{"formula": "CuNaS3Zr", "sg": "Cmcm, orthorhombic", "case": "magnesium substitutional on sodium, growth conditions most conducive to defect formation", "xc": "r2SCAN with HSE06 band edges", "remark": "further charges may be stable", "E_f(q = +1, EF = E_VBM) [eV]": 0.00}
{"formula": "LiNbO3-type zinc metatitanate", "case": "native zinc interstitial, growth conditions most conducive to defect formation", "xc": "r2SCAN with HSE06 band edges", "remark": "further charges may be stable", "E_f(q = +1, EF = E_VBM) [eV]": -0.62}
{"formula": "orthorhombic lanthanum indate", "case": "cobalt substitutional on indium, growth conditions most conducive to defect formation", "xc": "r2SCAN with HSE06 band edges", "E_f(q = +2, EF = E_VBM) [eV]": -1.60}
{"formula": "Mg4N4Zr", "sg": "P-1, triclinic", "case": "niobium substitutional on zirconium, growth conditions most conducive to defect formation", "xc": "r2SCAN with HSE06 band edges", "remark": "further charges may be stable; Its formation energy is below zero at every Fermi level, so either the crystal takes up this defect in bulk, or a competing phase that would limit it isn't listed", "E_f(q = +1, EF = E_VBM) [eV]": -2.63, "E_f(q = 0, EF = E_VBM) [eV]": -0.25}
{"formula": "Ba4N4Ti", "sg": "P-1, triclinic", "case": "niobium substitutional on titanium, assuming phase equilibrium with the bulk decomposition products", "xc": "r2SCAN with HSE06 band edges", "remark": "further charges may be stable", "E_f(q = +1, EF = E_VBM) [eV]": -1.19, "E_f(q = 0, EF = E_VBM) [eV]": 0.47}
{"formula": "ordered GaAs0.25P0.75", "sg": "P-43m, cubic", "case": "native arsenic interstitial, growth conditions most conducive to defect formation", "xc": "r2SCAN with HSE06 band edges", "E_f(q = -1, EF = E_VBM) [eV]": 4.98}
{"formula": "ordered Hf0.75Ti0.25O2", "sg": "P-1, triclinic", "case": "aluminum substitutional on hafnium, 2i site at (0.22, 0.29, 0.48), under the growth conditions most favorable for the defect", "xc": "r2SCAN with HSE06 band edges", "E_f(q = +1, EF = E_VBM) [eV]": 1.09, "E_f(q = -1, EF = E_VBM) [eV]": 3.44}
{"formula": "Ba2BiTaO6", "sg": "C2/m", "case": "interstitial H, in the growth that favours it most", "xc": "r2SCAN with HSE06 band edges", "remark": "The perfect crystal gains by a distortion that a defect or a carrier set off in another calculation, so it is probably unstable at 0 K, and these numbers are for the undistorted form", "E_f(q = +1, EF = E_VBM) [eV]": -0.46}
{"formula": "double perovskite Ba2DyO6Sb", "case": "antisite barium on the dysprosium sublattice, growth conditions most conducive to defect formation", "xc": "r2SCAN with HSE06 band edges", "remark": "further charges may be stable", "E_f(q = -1, EF = E_VBM) [eV]": 3.22}
{"formula": "In3GaN4", "sg": "Cm", "case": "C on N's site, site 2a at 0.43 0 0.1, in equilibrium with the phases into which the crystal would decompose", "xc": "r2SCAN with HSE06 band edges", "remark": "further charges may be stable", "E_f(q = +3, EF = E_VBM) [eV]": -0.11, "E_f(q = +2, EF = E_VBM) [eV]": 0.84}
{"formula": "hexagonal antiperovskite Ba3SbN", "sg": "P63/mmc", "case": "N on Sb's site, in the growth that favours it most", "xc": "r2SCAN+rVV10 with HSE06 band edges", "E_f(q = 0, EF = E_VBM) [eV]": 2.07}
{"formula": "ordered Mg0.5Zn0.5O", "sg": "R-3m, rhombohedral", "case": "native zinc interstitial, growth conditions most conducive to defect formation", "xc": "r2SCAN with HSE06 band edges", "remark": "further charges may be stable", "E_f(q = +2, EF = E_VBM) [eV]": -1.39}